First-principles data

Within DFT (r2SCAN), Ga2Ti3N [P4132] is found to have a bulk modulus of 170 GPa. Ba3Se2S [P-3m1] was studied in r²SCAN+rVV10, where its bulk modulus equals 43 GPa. Within DFT (LDA), Sn2CuBa [Cmcm] is found to have a bulk modulus of 59 GPa. GaSrGeH [P3m1] was studied in r²SCAN+rVV10, where its bulk modulus equals 55 GPa.